DFT results

formula  case  theory  remark  mean static electronic polarizability volume α′ [Å^3]
gaseous GeH3F  name: fluorogermane  ωB97M-V without VV10//ωB97X-D3(BJ)  not checked against measurements  4.76
gaseous HfCl4(PH3)  name: tetrachloro(phosphine)hafnium  ωB97M-V without VV10//ωB97X-D3(BJ)  not checked against measurements  18.5
gaseous AlMe2(OCH2CF3)  name: dimethyl(2,2,2-trifluoroethoxo)aluminium  ωB97M-V without VV10//ωB97X-D3(BJ)  not checked against measurements  12.1
gaseous RhCp(PMe3)  name: (cyclopentadienyl)(trimethylphosphine)rhodium  ωB97M-V without VV10//ωB97X-D3(BJ)  not checked against measurements; a ground state's spin is unsure  23.7
gaseous RhCp(CNMe)  name: (cyclopentadienyl)(methyl isocyanide)rhodium  ωB97M-V without VV10//ωB97X-D3(BJ)  not checked against measurements; a ground state's spin is unsure  19.8
gaseous Zr(OMe)2  name: dimethoxozirconium  ωB97M-V without VV10//ωB97X-D3(BJ)  not checked against measurements; a ground state's spin is unsure; spin-contaminated  18.2
gaseous In(CF3)2  name: bis(trifluoromethyl)indium  ωB97M-V without VV10//ωB97X-D3(BJ)  not checked against measurements  11.3
gaseous Cr(OH)2  name: dihydroxochromium  ωB97M-V without VV10//ωB97X-D3(BJ)  not checked against measurements  6.41
gaseous InH(OiPr)  name: hydrido(isopropoxo)indium  ωB97M-V without VV10//ωB97X-D3(BJ)  not checked against measurements  13.1
gaseous Ge(OH)(dmamp)  name: (1-dimethylamino-2-methyl-2-propoxo)(hydroxo)germanium  ωB97M-V without VV10//ωB97X-D3(BJ)  not checked against measurements  18.1
gaseous SiCl2(OSiMe3)  name: dichloro(trimethylsiloxo)silicon  ωB97M-V without VV10//ωB97X-D3(BJ)  not checked against measurements  17.5
gaseous Ga(O2CH)2  name: bis(formato)gallium  ωB97M-V without VV10//ωB97X-D3(BJ)  not checked against measurements  9.46
gaseous ZrCl3(OPh)  name: trichloro(phenoxo)zirconium  ωB97M-V without VV10//ωB97X-D3(BJ)  not checked against measurements  24.0
gaseous YF3  name: yttrium trifluoride  ωB97M-V without VV10//ωB97X-D3(BJ)  not checked against measurements  4.56
gaseous SnMe3(acac)  name: (acetylacetonato)trimethyltin  ωB97M-V without VV10//ωB97X-D3(BJ)  not checked against measurements  22.1
gaseous Al(C5Me5)  name: (pentamethylcyclopentadienyl)aluminium  ωB97M-V without VV10//ωB97X-D3(BJ)  not checked against measurements  23.0